Simulation summary

compound & space group & system & method & remark & DOS within ~0.4 eV of EF [states/eV per atom] \\
\hline
Hf2InN & P63/mmc & - & PBEsol & - & 0.342 \\
Pt2Cu & I41/amd & - & PBEsol & doubtful & 0.439 \\
Co2Ni2Si3Ge5 & Cm & neutral Ge-on-Si antisite (site 2 of 3), 36-atom cell & HISS & - & 0.175 \\
Nb6CN5 & P-6m2 & P substituting for N (site 2 of 3), 1 in 20 & r²SCAN+rVV10 & - & 0.284 \\
Sr3In11 & C2/m & Ge substituting for In (10-fold site), 1 in 22 & HSE06 & - & 0.340 \\
AlB2-type magnesium diboride & - & substitutional bismuth impurity at the magnesium site (Bi(Mg)), 12.5% Bi-doped & WC & - & 0.218 \\
Y2Au2Si3 & P21/m & neutral antisite gold on the silicon sublattice (Au(Si)) (3-fold site), 28-atom host supercell & r²SCAN & - & 0.264 \\
MgLa2Zn4In3 & C222 & substitutional gold impurity at the indium site (Au(In)) (4-fold site), substituted fraction x = 1/9 & LDA & - & 0.484 \\
TaMo3Se6Te2 & P1 & neutral molybdenum vacancy (V(Mo)) (site 3 of 3), 24-atom host supercell & HSE06 & - & 0.290 \\
Nb4C2SiGe & P-6m2 & O substituting for C, 1 in 8 & r²SCAN & - & 0.372 \\
AgCu4Sn & F-43m & - & PBEsol & - & 0.366 \\
ZnSn2 & Fm-3m & substitutional copper impurity at the zinc site (Cu(Zn)), substituted fraction x = 1/8 & HSE06 & doubtful & 0.283 \\